Computed values

compound, system, functional, nearest-neighbor Si-Cu distance (shortest) [angstrom], Si solute Bader net charge [e], expansion normal to the boundary relative to the clean boundary [angstrom]
Si segregated to the Σ11 (332)[1-10] symmetric tilt GB in face-centred cubic Cu, "substituted for Cu, areal solute concentration 0.83 atoms/nm²", DFT (r2SCAN), 2.33, 0.18, -0.01